Calculated properties

When Bi1 Ru2 Sc1 (Fm-3m) is calculated with mBEEF (remark: doubtful: it includes the strain energy of another functional's geometry), the formation energy is -0.38 eV per atom. When Al1 Ca2 Ga1 Ir2 (C2/c) is calculated with SG4 (remark: doubtful: it includes the strain energy of another functional's geometry), the formation energy is -0.52 eV per atom. We ran PET-OMat-S (machine-learned potential) on C4 Ca2 Fe3 Mn1 (C2) and found that its formation energy is -0.17 eV per atom. When Fe3 Ga12 Ni1 (Amm2) is calculated with r2SCAN meta-GGA (remark: doubtful: it includes the strain energy of another functional's geometry), the formation energy is -0.13 eV per atom. When C1 N5 Nb4 Ta2 (C2/m) is calculated with r²SCAN+SOC, the formation energy is -1.19 eV per atom. We ran DFT (PBEsol) on CdHg2Se3 (Cc) and found that its formation energy is -0.33 eV per atom. We ran SevenNet-0 (machine-learned potential) on Au5 Cu4 (I4/mmm) and found that its formation energy is -0.02 eV per atom. We ran MS1 on Br1 Cl5 Cs2 Ge1 (I4mm) (remark: doubtful: it includes the strain energy of another functional's geometry) and found that its formation energy is -1.46 eV per atom. We ran r2SCAN meta-GGA on Hf2 Ir9 Zr1 (P4/mmm) and found that its formation energy is -0.83 eV per atom. When Al1 B1 Bi2 Ga4 N4 (Cm) is calculated with MACE-MPA-0 (machine-learned potential) (remark: doubtful: it relaxed to a cell whose proportions differ from the given one's by over 8%), the formation energy is -0.04 eV per atom. We ran MACE-MPA-0 (machine-learned potential) on Al2 Ir1 La1 (Cmcm) and found that its formation energy is -0.80 eV per atom. We ran PET-MAD-S 1.6 (machine-learned potential) on CdZnS2 (Cm) and found that its formation energy is -0.92 eV per atom. We ran MACE-MPA-0 (machine-learned potential) on YbB12 (Fm-3m) and found that its formation energy is -0.19 eV per atom. We ran r2SCAN meta-GGA on ordered Ag3In0.5Al0.5 (R-3) and found that its formation energy is 0.01 eV per atom. We ran PET-OMat-S (machine-learned potential) on Cl4 Cu2 K1 Tl1 (I222) and found that its formation energy is -1.11 eV per atom. We ran r2SCAN meta-GGA on Ir3 Rh1 V6 (Amm2) and found that its formation energy is -0.34 eV per atom. We ran DFT (PBEsol) on Fe3 Pt1 (P63/mmc) and found that its formation energy is -0.02 eV per atom. We ran r2SCAN meta-GGA on As5 Ga6 N1 (P31m) and found that its formation energy is -0.40 eV per atom. When Pt3 Ti2 Zn1 (C2/m) is calculated with r2SCAN meta-GGA, the formation energy is -0.92 eV per atom. When KCuTe (P63/mmc) is calculated with r²SCAN+SOC, the formation energy is -0.70 eV per atom. Experimentally, LiSn (ζ) has a formation enthalpy of -70.2 kJ/mol. When β-LiSn is calculated with optB86b-vdW (remark: doubtful: it includes the strain energy of another functional's geometry), the formation energy is -0.36 eV per atom. When Be2In4SiGeN8 (Amm2) is calculated with SevenNet-0 (machine-learned potential), the formation energy is -0.30 eV per atom. When Pu1 Rh3 (Pm-3m) is measured, the formation enthalpy is -198 kJ/mol (298 K, Knudsen effusion mass spectrometry). When Pu1 Rh3 (Pm-3m) is calculated with DFT (PBEsol), the formation energy is -0.21 eV per atom. When Al5 Ba1 Zn2 (Immm) is calculated with r2SCAN meta-GGA, the formation energy is -0.18 eV per atom. We ran BEEF-vdW on Al1 Cu1 Ni2 Te4 (I-4) and found that its formation energy is -0.16 eV per atom. We ran HSE06 hybrid DFT on Mg2ZnHgSe4 (Cm) and found that its formation energy is -0.99 eV per atom. When Co3 Cu3 Pt1 (R3m) is calculated with r2SCAN meta-GGA, the formation energy is 0.11 eV per atom. We ran DFT-LDA on SnGe3 (C2) (remark: doubtful: it includes the strain energy of another functional's geometry) and found that its formation energy is 0.03 eV per atom. We ran r2SCAN meta-GGA on Al6 As1 N4 P1 (Cm) and found that its formation energy is -1.18 eV per atom. We ran TM on Al2 Mg1 S3 Se1 (Cm) and found that its formation energy is -1.15 eV per atom. We ran r2SCAN meta-GGA on As2 Cl1 F1 Mg2 O8 Pb2 (C2) and found that its formation energy is -1.93 eV per atom. We ran r2SCAN meta-GGA on CaGa4 (I4/mmm) and found that its formation energy is -0.42 eV per atom.